Q: What does rev-vdW-DF2 give for AlI3 adsorbed on Al/Cu-terminated θ-CuAl2(101) (remark: this method missed its lab check on binding energies)?
A: The Gibbs free energy change on adsorption (harmonic) at 200 °C and 10 Pa is -0.62 eV, the Gibbs free energy change on adsorption (harmonic) at 300 °C and 10 Pa is -0.36 eV and the Gibbs free energy change on adsorption (harmonic) at 400 °C and 10 Pa is -0.11 eV.

Q: What does optB88-vdW//rev-vdW-DF2 give for CuI on η2-CuAl(001) with mixed Al/Cu termination (cell axes ordered b < c < a) (remark: the same calculation in rev-vdW-DF2 missed its lab check on binding energies)?
A: The Gibbs free energy change on adsorption (harmonic) at 200 °C and 10 Pa is -2.11 eV, the Gibbs free energy change on adsorption (harmonic) at 300 °C and 10 Pa is -1.87 eV and the Gibbs free energy change on adsorption (harmonic) at 400 °C and 10 Pa is -1.62 eV.

Q: What does r²SCAN+rVV10//rev-vdW-DF2 give for CH3CHO adsorbed on Al/Ru-terminated RuAl(110) (remark: the same calculation in rev-vdW-DF2 missed its lab check on binding energies; the slab's lower magnetic state isn't used)?
A: The Gibbs free energy change on adsorption (harmonic) at 200 °C and 10 Pa is -0.51 eV, the Gibbs free energy change on adsorption (harmonic) at 300 °C and 10 Pa is -0.24 eV and the Gibbs free energy change on adsorption (harmonic) at 400 °C and 10 Pa is 0.04 eV.

Q: What does r²SCAN+rVV10//rev-vdW-DF2 give for CH3CHNCH3 adsorbed on Al-terminated Ni2Al3(10-11) (remark: the same calculation in rev-vdW-DF2 missed its lab check on binding energies)?
A: The Gibbs free energy change on adsorption (harmonic) at 200 °C and 10 Pa is -1.03 eV, the Gibbs free energy change on adsorption (harmonic) at 300 °C and 10 Pa is -0.74 eV and the Gibbs free energy change on adsorption (harmonic) at 400 °C and 10 Pa is -0.46 eV.

Task: estimate the RPBE//rev-vdW-DF2 result for NHNH adsorbed on Rh(100) (remark: the same calculation in rev-vdW-DF2 missed its lab check on binding energies).
Answer: Gibbs free energy change on adsorption (harmonic) at 200 °C and 10 Pa -0.75 eV, Gibbs free energy change on adsorption (harmonic) at 300 °C and 10 Pa -0.48 eV and Gibbs free energy change on adsorption (harmonic) at 400 °C and 10 Pa -0.21 eV

Task: estimate the optB88-vdW//rev-vdW-DF2 result for MoO2I2 adsorbed on Mo/Si-terminated tetragonal MoSi2(110) (remark: the same calculation in rev-vdW-DF2 missed its lab check on binding energies).
Answer: Gibbs free energy change on adsorption (harmonic) at 200 °C and 10 Pa -2.99 eV, Gibbs free energy change on adsorption (harmonic) at 300 °C and 10 Pa -2.70 eV and Gibbs free energy change on adsorption (harmonic) at 400 °C and 10 Pa -2.41 eV

Q: What does optB88-vdW//rev-vdW-DF2 give for adsorbed CF2O on Ir(100) (remark: the same calculation in rev-vdW-DF2 missed its lab check on binding energies)?
A: The Gibbs free energy change on adsorption (harmonic) at 200 °C and 10 Pa is 0.56 eV, the Gibbs free energy change on adsorption (harmonic) at 300 °C and 10 Pa is 0.82 eV and the Gibbs free energy change on adsorption (harmonic) at 400 °C and 10 Pa is 1.07 eV.

Task: estimate the RPBE//rev-vdW-DF2 result for Al(N(CH3)2)F2 adsorbed on Al-terminated D023-ZrAl3(110) (remark: the same calculation in rev-vdW-DF2 missed its lab check on binding energies).
Answer: Gibbs free energy change on adsorption (harmonic) at 200 °C and 10 Pa -0.25 eV, Gibbs free energy change on adsorption (harmonic) at 300 °C and 10 Pa 0.03 eV and Gibbs free energy change on adsorption (harmonic) at 400 °C and 10 Pa 0.31 eV

Task: estimate the optB88-vdW//rev-vdW-DF2 result for AlHI2 adsorbed on Al-terminated NiAl(100) (remark: the same calculation in rev-vdW-DF2 missed its lab check on binding energies).
Answer: Gibbs free energy change on adsorption (harmonic) at 200 °C and 10 Pa -1.63 eV, Gibbs free energy change on adsorption (harmonic) at 300 °C and 10 Pa -1.37 eV and Gibbs free energy change on adsorption (harmonic) at 400 °C and 10 Pa -1.10 eV

Task: estimate the rev-vdW-DF2 result for cyclo[C(CH3)(SiH3)CHCHCHCH] adsorbate on Si-terminated ZrSi2(021), Miller indices for c < a < b (remark: this method missed its lab check on binding energies).
Answer: Gibbs free energy change on adsorption (harmonic) at 200 °C and 10 Pa 0.13 eV, Gibbs free energy change on adsorption (harmonic) at 300 °C and 10 Pa 0.44 eV and Gibbs free energy change on adsorption (harmonic) at 400 °C and 10 Pa 0.76 eV

Q: What does rev-vdW-DF2 give for adsorbed CH3C(CH2)CH3 on Ni(111) (remark: this method missed its lab check on binding energies)?
A: The Gibbs free energy change on adsorption (harmonic) at 200 °C and 10 Pa is 0.16 eV, the Gibbs free energy change on adsorption (harmonic) at 300 °C and 10 Pa is 0.43 eV and the Gibbs free energy change on adsorption (harmonic) at 400 °C and 10 Pa is 0.70 eV.

Q: What does r²SCAN+rVV10//rev-vdW-DF2 give for CH3CH2NHCH3 adsorbed on the Co/Si-terminated CoSi2(110) surface (remark: the same calculation in rev-vdW-DF2 missed its lab check on binding energies)?
A: The Gibbs free energy change on adsorption (harmonic) at 200 °C and 10 Pa is -0.01 eV, the Gibbs free energy change on adsorption (harmonic) at 300 °C and 10 Pa is 0.25 eV and the Gibbs free energy change on adsorption (harmonic) at 400 °C and 10 Pa is 0.50 eV.